Computed values

With HSE06//r²SCAN+rVV10, we obtain for the removal of one surface atom as H2O(g) on initially bare wurtzite ZnO(10-10), after adsorbing 11.9 H per nm² (1.34 nm² cell) (remark: not checked against measurements; an upper bound) an E$_{rem}$, lowest value among the sites found, any ligands sourced from the surface of 1.47 eV.